An O atom (of a hydroxyl; neighbours Zn at 1.97 Å (which has 4 O), Zn at 1.97 Å (4 O), Zn at 2.10 Å (4 O); H at 0.986 Å; 0.99 Å from the defect) at interstitial H (charge +1; as a hydroxyl; nearest metals Zn at 2.4 Å, Zn at 2.5 Å, Zn at 2.6 Å, Ga at 2.9 Å and Zn at 3.2 Å) in amorphous In-Ga-Zn oxide (In:Ga:Zn = 2:1:3) was studied in LAK on r2SCAN geometries (remark: such values missed their lab check; a learned potential made the glass; includes a lasting rearrangement of the glass), where its C_Q (e²qQ/h) of ¹⁷O equals -5.34 MHz and its EFG tensor asymmetry equals 0.43.